First-principles data

At the SevenNet-l3i5 (machine-learned potential) level, rhombohedral Sb<sub>3</sub>Se<sub>2</sub> (#166) ((0001) in-plane biaxial strain of -3.6%, no out-of-plane cell relaxation) shows an energy relative to the unstrained structure of 24.42 meV per atom and an average in-plane stress (tensile positive) of -4.122 GPa.
According to r2SCAN, moissanite-6H (SiC) has a lattice parameter along the a axis of 3.078 Å, a c-axis length of 15.10 Å, a calculated density of 3.225 g/cc, a mean nearest-neighbour (NN) spacing of 1.885 Å, a shortest Si nearest-neighbour distance of 1.884 Å and a longest center-to-vertex distance in the Si coordination polyhedron of 1.893 Å. In experiments on it, a = 3.073, c = 15.07 Å (α, 6H) and the density is 3.2 g/cm³ (α (6H)).
At the r2SCAN level, Ba2MgCa (Imm2) shows a V/N of 43.2 Å^3/atom.
According to r2SCAN+D3(BJ), tetragonal CuNa<sub>4</sub>KO<sub>2</sub>Se (#123) has a lowest ω<sub>opt</sub>(Γ) (< 0 if imaginary) of 73.43 cm⁻¹, an average ε<sub>∞</sub> of 3.341, a n<sub>avg</sub> (long-wavelength limit, mean over directions) of 1.828 and an optical birefringence (extraordinary minus ordinary) of 0.022.
At the r2SCAN+D3(BJ) level, orthorhombic AlAgTa (#74) shows a DOS within ~0.4 eV of E<sub>F</sub> of 0.495 states/eV per atom.
According to HSE12s, Ti3ZnAlIn (I4/mmm) has a DOS within ~0.4 eV of E<sub>F</sub> of 0.634 states/eV per atom and an energy relative to the composition-weighted average of Ti<sub>3</sub>ZnAl<sub>2</sub> and Ti<sub>3</sub>ZnIn<sub>2</sub> in their P4/mmm forms of 13.36 meV per atom.
At the HSE06 level, hexagonal Ru<sub>3</sub>Nb (#194) shows a V/N of 14.3 Å^3/atom.
At the r2SCAN level, trigonal Zn<sub>2</sub>Cu<sub>2</sub>MgSr (#164) shows a ρλ along the c-axis of 27.34 10⁻¹⁶ Ω m².
According to LDA, 15R-ZnS (biaxially strained by +4.5% in the (0001) plane) has an energy relative to the unstrained structure of 37.39 meV per atom and an average in-plane stress (tensile positive) of 6.686 GPa.
According to r2SCAN, cubic ZnNiPtHf (#216) (biaxially strained by +2% in the (111) plane) (remark: without LO-TO splitting) has a highest phonon wavenumber at q = 0 (without LO–TO splitting) of 184 cm⁻¹.
At the PET-MAD-S 1.6 (machine-learned potential) level, CaSrBiAsO6 (R3) shows a lowest ω<sub>opt</sub>(Γ) (< 0 if imaginary) of 100.0 cm⁻¹.
According to PBEsol, cubic RhCoMnHf (#216) has a bulk modulus K of 184 GPa.